First-principles data

We ran BLYP on a neutral tantalum-on-aluminum antisite (Ta_Al) in AlTaO4 [I4_1md, #109] (36-atom cell) and found that its calculated largest Eg near the Fermi energy is 2.217 eV and its calculated E_gap (HOMO-LUMO) is 0.255 eV. When the neutral sulfur self-interstitial (S_i) in MgZn2S3 [P3m1, #156] (24-atom cell) is calculated with r²SCAN+D3(BJ), the calculated largest Eg near the Fermi energy is 2.632 eV and the calculated E_gap (HOMO-LUMO) is 2.632 eV. We ran mBJ on a neutral carbon-on-germanium antisite (C_Ge) (site 2 of 3) in SnSi3CGe3 [P1, #1] (32-atom cell) and found that its calculated largest Eg near the Fermi energy is 0.427 eV and its calculated E_gap (HOMO-LUMO) is 0.427 eV. We ran HSEsol on a neutral hydrogen interstitial defect (H_i) in PbFCl-type BaFCl (24-atom cell) and found that its calculated largest Eg near the Fermi energy is 3.265 eV, its calculated E_gap (HOMO-LUMO) is 3.265 eV, its net spin magnetisation per cell is 1 μ_B and its highest spin magnetic moment among all atomic sites is 0.683 μ_B. We ran PBE+D3 on Se substituting for As (site 1 of 4) in GaAlAs2 [Cm] (under -0.8% of biaxial strain in the (100) plane ({0001} on the underlying hexagonal axes), 25% Se) and found that its calculated largest Eg near the Fermi energy is 0.226 eV and its calculated E_gap (HOMO-LUMO) is 0.000 eV. When As substituting for Si (site 1 of 5) in Ge3Si5 [Pm] (1 in 20) is calculated with AM05, the calculated largest Eg near the Fermi energy is 0.508 eV and the calculated E_gap (HOMO-LUMO) is 0.000 eV. When a tungsten substitutional on molybdenum (W_Mo) (next to 2 S, 1 Se and 3 Te) in a sheet of Mo4SeS3Te4 (1 in 16) is calculated with HSE06@PBE, the calculated largest Eg near the Fermi energy is 1.800 eV and the calculated E_gap (HOMO-LUMO) is 1.800 eV. When SnC [P63mc] is calculated with PBE, the calculated largest Eg near the Fermi energy is 0.680 eV and the calculated E_gap (HOMO-LUMO) is 0.680 eV. We ran HSEsol on a neutral carbon vacancy (V_C) (site 1 of 3) in SnSi4C5 [I-4m2, #119] (50-atom cell) and found that its calculated largest Eg near the Fermi energy is 1.255 eV, its calculated E_gap (HOMO-LUMO) is 0.406 eV, its net spin magnetisation per cell is 2 μ_B and its highest spin magnetic moment among all atomic sites is 0.071 μ_B. When Te substituting for Cl in Cs2ReCl6 [Fm-3m] (1 in 24) is calculated with HSE06 (remark: doubtful), the calculated largest Eg near the Fermi energy is 0.844 eV, the calculated E_gap (HOMO-LUMO) is 0.844 eV, the net spin magnetisation per cell is 3 μ_B and the highest spin magnetic moment among all atomic sites is 2.574 μ_B. When a neutral oxygen vacancy (V_O) (6-fold site) in KNbO3 [Pm, #6] (30-atom cell) is calculated with LDA, the calculated largest Eg near the Fermi energy is 1.541 eV and the calculated E_gap (HOMO-LUMO) is 0.000 eV. When a chlorine substitutional on oxygen (Cl_O) (2-fold site) in sanmartinite (ZnWO4) (1 in 16) is calculated with HSE06, the calculated largest Eg near the Fermi energy is 2.642 eV, the calculated E_gap (HOMO-LUMO) is 1.832 eV, the net spin magnetisation per cell is 1 μ_B and the highest spin magnetic moment among all atomic sites is 0.355 μ_B. We ran r²SCAN0 on a neutral germanium vacancy (V_Ge) (site 2 of 2) in CsRbGe2Br6 [Pm, #6] (30-atom cell) (remark: doubtful) and found that its calculated largest Eg near the Fermi energy is 2.876 eV. We ran PBE on an aluminum substitutional on silicon (Al_Si) (site 1 of 2) in Sn2Si3Ge5 [I-4m2, #119] (1 in 9) and found that its calculated largest Eg near the Fermi energy is 0.252 eV and its calculated E_gap (HOMO-LUMO) is 0.000 eV. We ran HSE06@PBE on an antimony substitutional on silicon (Sb_Si) in GeSiO4 [C222_1, #20] (1 in 4) and found that its calculated largest Eg near the Fermi energy is 2.307 eV, its calculated E_gap (HOMO-LUMO) is 1.684 eV, its net spin magnetisation per cell is 1 μ_B and its highest spin magnetic moment among all atomic sites is 0.181 μ_B. When Mg2Cl3Br [P3m1, #156] is calculated with r2SCAN, the calculated largest Eg near the Fermi energy is 5.410 eV and the calculated E_gap (HOMO-LUMO) is 5.410 eV.